Computed values

| Crystal | Space group | Case | Functional | Computed smallest valence-to-conduction band gap at the same k-point [eV] |
|---|---|---|---|---|
| In2GaAs2Sb | I-4m2 | (100) surface, 4.3 Å film | DFT-PBEsol | 0.596 |
| CdHgS2 | P-4m2 | (100) surface, 14.5 Å film | DFT-HSE06 | 1.620 |
| Pb$_{4}$SnS$_{2}$Se$_{3}$ | R$\bar{3}$m | (11$\bar{2}$0)-oriented surface, 4.2 Å thick | DFT-PBEsol | 1.390 |
| Cd$_{2}$ZnS$_{2}$Te | Imm2 | (010)-oriented surface, 4.2 Å thick | DFT-HSE06 | 2.164 |